Simulation summary

r2SCAN meta-GGA predicts that Cd2SeTe (P3m1, No. 156) (remark: without LO-TO splitting) has a highest optical phonon frequency at Γ of 173 cm-1. r2SCAN meta-GGA predicts that Sn7S2Se2Te3 (C2/m, No. 12) has a volume per atom of 28.7 A^3/atom. DFT (PBEsol) gives K2Ag4BiAs (Pmm2) a volume per atom of 27.3 A^3/atom. r2SCAN meta-GGA gives GaAl4P5 (I-4) (+1.6% biaxial strain in the (001) plane) an a-axis lattice constant of 8.785 Å, a length of lattice vector c of 5.383 Å, a calculated density of 2.658 g/cm^3, a nearest-neighbor distance averaged over all atoms of 2.380 Å, a distance from gallium to the closest atom in its first coordination shell of 2.382 Å and a first-shell Ga bond distance (max.) of 2.382 Å. SG4 gives SrLi2Al3 (P6/mmm) a lowest zone-centre optic mode frequency (negative when imaginary) of 114.1 cm-1. DFT (PBEsol) predicts that LaInTe2 (R3m, No. 160) has a volume per atom of 35.8 A^3/atom. SOGGA11 gives In3As2 (P-3m1) (remark: doubtful: the cell is unstable against strain in DFT) a stiffness matrix element C11 of 60.10 GPa, a stiffness matrix element C12 of 79.19 GPa, a stiffness matrix element C13 of 44.55 GPa, a stiffness matrix element C33 of 45.45 GPa and a stiffness matrix element C44 of 30.06 GPa. DFT (PBEsol) predicts that CoFeMn2Ba2P4 (C222, No. 21) has a heat of formation of -0.90 eV per atom. PBEsol+D3(BJ) gives Mg5S3Te2 (Imm2, No. 44) a heat of formation of -1.18 eV per atom. DFT (PBEsol) predicts that Mg2Co3Ga (R-3m) (-1% biaxial strain in the (0001) plane) has a lowest zone-centre optic mode frequency (negative when imaginary) of 148.2 cm-1. r2SCAN meta-GGA gives PbZnP2 (I-42d, No. 122) (+3% biaxial (001) strain at constant perpendicular cell length) a lowest zone-centre optic mode frequency (negative when imaginary) of 65.78 cm-1. HSE06 hybrid DFT predicts that BaCuIn3 (I-4m2) has a heat of formation of -0.31 eV per atom. DFT (PBEsol) gives PtPd5Zr2Sc4 (C2/m, No. 12) (remark: doubtful: the cell and its end members may not have kept one structure) a Sc2ZrPt3–Sc2ZrPd3 mixing energy (Immm endmembers as reference) of 3.310 meV per atom. PBEsol+DMFT predicts that TiNbMn2 (P4/mmm) has a long-time d-shell moment in the paramagnet (maximum over sites) of 0.286 μ_B, a largest instantaneous d-shell magnetic moment of 1.914 μ_B and a QP mass enhancement of 1.372. r2SCAN meta-GGA predicts that RuNb3 (Fm-3m, No. 225) (remark: without LO-TO splitting) has a highest optical phonon frequency at Γ of 233 cm-1. DFT (PBEsol) predicts that AuSrBaAs (F-43m, No. 216) has a mh* (harmonic average over directions) of 0.224 m0, a G_VRH of 24.63 GPa, a Young's modulus E in the Hill approximation of 62.39 GPa, a stiffness matrix element C11 of 88.68 GPa and a stiffness matrix element C12 of 22.52 GPa.